1. otherwise clean Si(001)-2×1, band of the Ge-Cl stretch of Cl bonded to Ge (one mode per cell) at the reacting site before the step Cl* + H* → HCl(g) (at the two atoms of one dimer (Ge-Cl and Ge-H)), 2.4 nm² cell: r2SCAN+rVV10 harm. freq. 383 cm⁻¹
2. beta-Si3N4 (P63/m), interstitial H, charge -1, Cs symmetry, local vibrational mode: the 2nd highest of 3: HSE06 at r2SCAN's lattice harm. freq. 1791 cm⁻¹
3. α-cristobalite SiO2(101) with 4.9 single silanols per nm², band of the rock of CH3 bonded to N (the 2nd highest in wavenumber of 3 such; one mode per cell) at the reacting site after the step O-H* + Mo(NtBu)2(NMe2)2 → O-Mo(NtBu)2(NMe2)* + HNMe2, 1.6 nm² cell: rev-vdW-DF2 (remark: such values missed their lab check in r2SCAN+rVV10; the product may have lower forms) harm. freq. 1106 cm⁻¹
4. baddeleyite-type hafnium oxide, Al–N defect pair (AlHf–NO), charge +3, at a 3-fold site of O, C1 symmetry, local vibrational mode: the highest of 2, mainly a stretch of O-N: HSE06 at r2SCAN's lattice (remark: its lab check passed, but had no case like this) harm. freq. 1330 cm⁻¹